Formula	Symmetry	System	Functional	Remark	Result
rhombohedral RhPd2AuIn4	R-3m	-	r2SCAN	-	Au-site Vzz 4.48 ×10²¹ V/m²; gold electric field gradient (EFG) asymmetry parameter 0.00; Au quadrupolar coupling constant CQ (absolute value) 59.2 MHz; highest NQR transition frequency for Au 29.6 MHz
Er4Ir7Ge6	Im-3m	-	r2SCAN	-	Ge-site Vzz 0.59 ×10²¹ V/m²; Ge quadrupolar coupling constant CQ (absolute value) 2.81 MHz; highest NQR transition frequency for Ge 0.468 MHz
tetragonal rubidium niobate	P4mm	Hf substituting for Nb, optimal growth conditions for forming the defect	r²SCAN with HSE06 band edges	further charges may be stable	formation energy (EF = Eg/2) 0.55 eV
W2Co3Si	P63/mmc	-	r2SCAN	-	bulk modulus 312 GPa
cubic boron arsenide (110) on trigonal germanium dioxide (10-11)	-	-	r²SCAN+rVV10	-	work of separation W_sep 1.08 J m-2; interfacial dipole energy -0.13 eV
monoclinic Sr2Ge3O8	C2/m	Al substituting for Ge, lattice site 4h, frac. coords 0 0.26 0.5, in the growth limit where the defect forms most readily	r²SCAN with HSE06 band edges	-	formation energy (EF = Eg/2) 1.03 eV
tetragonal Sc3CrRu4	P4/mmm	-	r²SCAN + SOC	-	Cr orbital moment for magnetization along the b axis 0.006 μB; orbital moment of Cr for a-axis magnetisation 0.002 μB
orthorhombic GaAl3N4	Pmn21	Fe substituting for Ga	r²SCAN with HSE06 band edges	-	(+1/+2) charge transition level above the VBM 0.28 eV
monoclinic Ag8AuIn2	C2/m	Au-197 Mossbauer data	r2SCAN	-	gold quadrupole splitting Δ -0.20 mm/s
orthorhombic scandium tantalate	Pnc2	Ti substituting for Ta, optimal growth conditions for forming the defect	r²SCAN with HSE06 band edges	-	formation energy (EF = Eg/2) 0.17 eV
FeIrPd	P4/nmm	-	r²SCAN + SOC	-	orbital moment per Ir atom (M ∥ c) -0.010 μB; Fe orbital moment for magnetization along [1 −1 0] 0.082 μB; Ir orbital moment for magnetization along [1 −1 0] 0.015 μB
tetragonal Ba2Pt3AuSb4	P-4m2	-	r²SCAN+rVV10	-	Au-site Vzz -6.96 ×10²¹ V/m²; gold electric field gradient (EFG) asymmetry parameter 0.00
tetragonal BaSrCa2Au	P4/mmm	Au-197 Mossbauer data	r2SCAN	-	gold quadrupole splitting Δ 2.15 mm/s; Au-site Vzz 20.3 ×10²¹ V/m²; gold electric field gradient (EFG) asymmetry parameter 0.00
tetragonal Ca2Ir2GeSi	P4mm	Ir-193 Mossbauer data	r2SCAN	-	iridium quadrupole splitting Δ 1.24 mm/s; Ir-site Vzz 7.42 ×10²¹ V/m²; iridium electric field gradient (EFG) asymmetry parameter 0.72
orthorhombic BaCu3O4	Cmmm	2p core orbital of copper, reference: copper, in space group 225	r2SCAN	Divalent Cu's line probably comes out about 2 eV too low, so even the shift's sign may be wrong	electron binding energy with the valence band edge Ev taken as zero 931.56 eV; BE shift -1.14 eV; screening contribution to the core-level shift -1.28 eV
orthorhombic Cs3AuGe4	Pmmn	-	r²SCAN shifted to the HSE06 gap	-	absorption coefficient at 589 nm from direct transitions 21 per μm